First-principles data

compound; symmetry; method; g(EF) [per eV per atom]
B33 nitinol; Cmcm, orthorhombic; r2SCAN meta-GGA; 0.38